Formula  Space group  System  Functional  Remark  Result  measured
CoNi4Si10  Immm  Ag substituting for Ni (site 2 of 2), 1 in 8  GGA-PBE  -  near-Fermi-level density of states (DOS, window half-width ≈ 0.4 eV) 0.272 states/eV per atom  -
trigonal ordered Mg0.5Zn0.5Se  P3m1  P incorporated on the Se sublattice (next to 1 Mg and 3 Zn), under -0.8% of biaxial strain in the (0001) plane, 1 in 18  GGA-PBE  doubtful: it includes the strain energy of another functional's geometry  ΔE_sub 2.25 eV  -
rhombohedral Hg6 Se1 Te6 Zn1  R3m  -  MACE-MPA-0 (machine-learned potential)  -  bulk modulus B 37 GPa  -
cubic Cl6 Tl2 W1  Fm-3m  -  PET-OMAD-S (machine-learned potential)  -  volume 25.2 Å3/atom  -
rhombohedral ordered In0.5Al0.5P0.5Sb0.5  R3m  neutral In vacancy, 28-atom cell, from the pure elements  LDA  doubtful: it includes the strain energy of another functional's geometry  formation energy 3.98 eV  -
cubic W(1 1 0) surface  Im-3m  4.5 Å film  LDA+SOC  -  near-Fermi-level density of states (DOS, window half-width ≈ 0.2 eV) 0.960 states/eV per atom  -
monoclinic ordered GaAs0.25P0.25Sb0.5  Pm  -  MACE-MPA-0+D3(BJ) (machine-learned potential)  -  Hill-averaged shear modulus G_H 34.06 GPa; isotropic Young's modulus in the Voigt–Reuss–Hill (VRH) scheme 87.31 GPa; highest Γ-point phonon frequency of the simulation cell 347.6 1/cm; formation energy referenced to the Pmc21 phases of Ga2AsSb and Ga2PSb 0.975 meV/atom; Poisson's ratio (Hill) 0.282; Vickers hardness H_V from an empirical formula 5.142 GPa  -
monoclinic ordered WSe1.5S0.5  Cm  -  HSE06@PBE  -  calculated minimum direct energy gap 1.790 eV  -
SnSi5  P21/m  -  r²SCAN  -  electron effective mass m* 0.27 m_0  -
monoclinic ordered Ge2.5Si0.5N4  Pm  neutral Ge vacancy (site 3 of 5), 28-atom cell, from the pure elements  SevenNet-l3i5 (machine-learned potential)  -  formation energy 8.98 eV  -
α-PbO2-type TiO2(1 0 0) surface  -  9.1 Å film  r²SCAN  -  valence band maximum below the vacuum level 8.11 eV  TiO2 (phase not stated): ionisation energy = 7.3 eV
tetragonal Bi1 Fe1 O2 S1  P4mm  neutral Fe-on-Bi antisite defect, 30-atom cell  GGA-PBE  -  calculated maximum gap around the Fermi energy 0.254 eV; calculated highest occupied to lowest unoccupied eigenvalue gap 0.254 eV  -
cinnabar HgTe(10-10) surface  -  6.8 Å film  GGA-PBE  -  valence band maximum below the vacuum level 4.80 eV  HgTe (F-43m): ionisation energy = 5.5 eV (photoelectric threshold)
CoNi2  P-3m1  (0001) surface, 18.0 Å film  GGA-PBEsol  -  average nearest-neighbour interatomic distance 2.437 Å; film thickness (nucleus to nucleus) 15.99 Å; minimum interatomic distance 2.424 Å  -
hexagonal Al1 Ni1 Y1  P-62m  -  LDA  -  volume 17.0 Å3/atom  -
trigonal Cu1 Pt1 Sn2(11-20) surface  P-3m1  8.2 Å film  GGA-PBEsol  -  average nearest-neighbour interatomic distance 2.632 Å; film thickness (nucleus to nucleus) 6.130 Å; minimum interatomic distance 2.614 Å  -
orthorhombic Mg1 Na2 Se2  Ibam  As incorporated on the Se sublattice, 1 in 12  GGA-PBEsol  -  net spin magnetisation per cell 0.999 μB; largest single-site spin moment (m_max) 0.304 μB  -
ordered GaTe0.5Se0.5  -  ultrathin sheet, under +0.5% of biaxial strain in its plane  GGA-PBE  doubtful  electron affinity (EA) 4.42 eV  -
trigonal Mo1 S3 Se1 Ta1  P3m1  As incorporated on the S sublattice (site 2 of 3), 8.33% As  PBE+D3(BJ)  doubtful  near-Fermi-level density of states (DOS, window half-width ≈ 0.4 eV) 0.466 states/eV per atom  -
tetragonal Ag9 In1 Sb1 Sn1  P4mm  neutral Ag vacancy (next to 8 Ag, 2 In and 2 Sn), 24-atom cell  GGA-PBE  -  average nearest-neighbor outward relaxation at the defect site -0.024 Å; displacement d_max of the most displaced host atom 0.090 Å  -
orthorhombic ordered Sc0.4In0.4Al0.2N(0 1 0) surface  Imm2  9.2 Å film  AM05  doubtful: it includes the strain energy of another functional's geometry  γ_surf 1.04 J m-2  -
rhombohedral Fe1 I6 Ti1  R3  ultrathin sheet, 2 layers  LDA  -  E_vac − E_F 5.45 eV  -
hexagonal ordered NiS0.5Se0.5  P-6m2  -  PET-OMat-S (machine-learned potential)  -  Hill-averaged shear modulus G_H 16.32 GPa; isotropic Young's modulus in the Voigt–Reuss–Hill (VRH) scheme 46.81 GPa; elastic tensor component C11 153.9 GPa; elastic tensor component C12 107.5 GPa; elastic tensor component C13 95.47 GPa; elastic tensor component C33 160.9 GPa  -
monoclinic Ge1 N2 O1 Si1(0 1 0) surface  Cc  8.5 Å film  MACE-MPA-0 (machine-learned potential)  -  γ_surf 1.67 J m-2  -